First-principles data

Formula & Case & Functional & Remark & Precursor-state adsorption energy before reaction (negative = bound) [eV] & Reaction energy ΔE, separated reactants → separated products [eV] & Product-complex energy relative to the separated reactants (products adsorbed, not yet desorbed) [eV] & Desorption energy of the gaseous product [eV] \\
\hline
F-covered Si(111) & reaction H2(g) + F* → H* + HF(g) (exchange with a surface group; the two bonds swap partners) at a surface Si atom, 1.15 nm² cell & HSE06-D3(BJ)//r²SCAN+rVV10 with a CCSD(T) cluster correction & not checked against measurements & -0.04 & 0.82 & 0.66 & 0.16 \\
silanol-terminated SiO2(101) in the α-cristobalite structure, α_OH = 4.9 OH/nm² (single silanols only) & reaction O-Si(SiCl3)Cl2* + H2O → O-Si(SiCl3)Cl(OH)* + HCl (co-reactant's ligand exchange; following O-H* + Si2Cl6 → O-Si(SiCl3)Cl2* + HCl; the grafted Si is bonded to one O of the surface; SiCl3 = trichlorosilyl), 1.63 nm² cell & ωB97M-V//r²SCAN+rVV10 & not checked against measurements & -0.61 & -0.25 & -0.62 & 0.38 \\